Computed values

With PBEsol, we obtain for CuBa2O2F2 (space group No. 139) ([110]–[001] shear strain: +5.4%) a DOS within ~0.2 eV of E_F of 0.105 states/eV per atom, a strain-induced change in total energy of 3.619 meV/atom and a tangential stress of 1.385 GPa. Calculations on W3TiB4 (space group No. 25) with HISS yield a DOS within ~0.2 eV of E_F of 0.249 states/eV per atom. Calculations on Pd3SeS5 (space group No. 156) with r²SCAN+D3(BJ) (remark: doubtful) yield a DOS within ~0.2 eV of E_F of 0.327 states/eV per atom. Calculations on Ta4CN3 (space group No. 6) with TM yield a DOS within ~0.2 eV of E_F of 0.449 states/eV per atom. Calculations on MnFe3Ta2 (space group No. 166) with r²SCAN yield a DOS within ~0.2 eV of E_F of 0.776 states/eV per atom, a degree of spin polarisation around E_F of 15.33 % and a largest single-site spin moment (m_max) of 2.280 μ_B. With N12, we obtain for RhAuAg4 (space group Pmmm) a DOS within ~0.2 eV of E_F of 0.616 states/eV per atom, a degree of spin polarisation around E_F of -26.48 % and a largest single-site spin moment (m_max) of 0.417 μ_B. Calculations on RhRu (space group No. 141) with WC yield a DOS within ~0.2 eV of E_F of 1.224 states/eV per atom and an avg. Fermi velocity v_F of 4.961 10⁵ m/s. With rev-vdW-DF2, we obtain for CuAuAg2 (space group No. 123) a DOS within ~0.2 eV of E_F of 0.267 states/eV per atom and an avg. Fermi velocity v_F of 10.05 10⁵ m/s.